- monoclinic VAg2LiS3Se in Cm: DFT-PBEsol directionally averaged hole effective mass (harmonic mean) 0.695 m_e, G_VRH 8.16 GPa, polycrystalline Young's modulus (Hill) 21.67 GPa, VRH Poisson's ratio 0.328, longitudinal sound velocity vl (polycrystalline) 2.970 km s⁻¹
- monoclinic TaLa2NaO6 in P2_1/c: DFT-PBEsol (remark: doubtful) directionally averaged hole effective mass (harmonic mean) 2.948 m_e
- monoclinic C12H30I4N2 in C2/m, pressurized to 6 GPa: r2SCAN+D3(BJ)-ATM (remark: doubtful) directionally averaged hole effective mass (harmonic mean) 2.132 m_e
- rhombohedral MgPb3Se4 in R-3m, uniaxially strained by +1.5% along [1-100]: DFT-PBEsol (remark: doubtful: the gap is so narrow that the bands may be inverted) directionally averaged hole effective mass (harmonic mean) 0.127 m_e
- rhombohedral Zn6PbTe7 in R3m, fixed CdZn6Te7 cell: DFT-r2SCAN directionally averaged hole effective mass (harmonic mean) 0.527 m_e
- orthorhombic HfSiO4 in Cmmm, ε_biax = -2.4% in the (010) plane: DFT-PBEsol directionally averaged hole effective mass (harmonic mean) 1.682 m_e, average in-plane normal stress (+ tensile, − compressive) -21.21 GPa
- orthorhombic OF2 in Pnma, pressurized to 2 GPa: DFT (LDA) directionally averaged hole effective mass (harmonic mean) 3.777 m_e
- tetragonal Ga2Al2ScN5 in I-4m2: DFT-PBEsol directionally averaged hole effective mass (harmonic mean) 0.944 m_e
- monoclinic Bi2Ba2O5 in P2_1/c, uniaxially strained by +0.75% along [010]: DFT-r2SCAN directionally averaged hole effective mass (harmonic mean) 1.474 m_e, strain energy 0.218 meV atom⁻¹, tension-positive uniaxial stress 0.556 GPa
- calcium ferrite-type CaAl2O4 in Pnma, at 16 GPa: DFT-PBEsol directionally averaged hole effective mass (harmonic mean) 1.282 m_e
- rhombohedral NaCl in R3m, (11-20) biaxial strain, ε∥ = +3%, ε⊥ = 0: DFT-PBEsol (remark: doubtful) directionally averaged hole effective mass (harmonic mean) 2.392 m_e
- trigonal AlIn3P3As in P3m1, ε_biax = -2.25% in the (0001) plane: r2SCAN+D4 directionally averaged hole effective mass (harmonic mean) 0.231 m_e, strain energy 12.63 meV atom⁻¹, average in-plane normal stress (+ tensile, − compressive) -3.672 GPa